First-principles data

cubic inverse perovskite Ca3GeO(210) surface, terminated by half a layer of CaGe, with Ca2O beneath, from the bulk band edges
functional: HSE
IP: 2.77 eV

GaO (space group P41212), (110) surface, ending in O over GaO
functional: r²SCAN
filled surface-state level above E_v: 0.21 eV
unoccupied surface-state position below the conduction band edge: 0.64 eV
directionally averaged tensile surface stress: 0.6 N/m